Computed values

Compound & Case & Method & Remark & Energy barrier for polarization reversal [meV per formula unit] \\
\hline
wurtzite GaN co-doped with Mg (8.33% of cation sites) and Hf (8.33% of cation sites) & biaxially strained (+2%) (0001) film, single Ga₄₀Mg₄Hf₄N₄₈ SQS, coherent polarization reversal through the layered hexagonal phase & HSE06 on r²SCAN+rVV10 geometries & not checked against measurements & 351.7 \\
wurtzite GaN co-doped with Ca (8.33% of cation sites) and Hf (8.33% of cation sites) & (0001) film, +2% biaxial strain, one Ga₄₀Ca₄Hf₄N₄₈ SQS, lowest-barrier unconstrained switching path found, 48 f.u. & DFT (PBEsol) & not checked against measurements & 77.3 \\